* YRhZnSi [Pmmm]: r2SCAN formation energy from the elements -0.90 eV per atom
* In2Si2Sn3 [Cmc21]: r2SCAN formation energy from the elements 0.17 eV per atom
* CuGdO2 [R-3m]: r2SCAN formation energy from the elements -2.50 eV per atom
* Ca3MoO5 [C2/m]: r2SCAN formation energy from the elements -2.85 eV per atom
* CZr2 [P-3m1]: r2SCAN formation energy from the elements -0.70 eV per atom
* GeNi2O5Zn [C2/m]: r2SCAN+U formation energy from the elements -1.59 eV per atom
* Mo3Sn2Ti [P-3m1]: r2SCAN formation energy from the elements 0.14 eV per atom
* Ca2La2O5 [P-1]: r2SCAN formation energy from the elements -3.42 eV per atom
* AsBaCuMnTe [P4/nmm]: r2SCAN+rVV10 formation energy from the elements -0.91 eV per atom
* AgNaPdSe2 [Cmc21]: r2SCAN+rVV10 formation energy from the elements -0.57 eV per atom
* InAl3O6 [R32]: r2SCAN formation energy from the elements -2.84 eV per atom
* PbMgCd4O2(OH)6F4 [Pm]: r2SCAN+rVV10 formation energy from the elements -1.67 eV per atom